bare θ-TaN(0001), ending in Ta, surface Ta atom (bonded to H and 3 N, and to O and C of the adsorbate; level with the adsorbate-free surface's top heavy atom) beside reacted acetic acid (split into C2H3O (on Ta), O (on Ta) and H (on Ta)), coverage 1.12 per nm² by PBEsol ΔSCF on r2SCAN+rVV10 geometries (remark: its lab check passed, but had no case like this; the surface is metastable, as it has a lower form; its calibration, in a metal, may not carry over; other products may be lower) => E$_{B}$(Ta 4f7/2) (E$_{F}$ = 0, calibrated to one experimental line) 22.97 eV